compound & symmetry & case & method & density of states within about 0.2 eV of the Fermi level [states/eV per atom] \\
\hline
SiTi & Cmcm & (010) surface, 9.3 Å thick film & PBEsol & 0.903 \\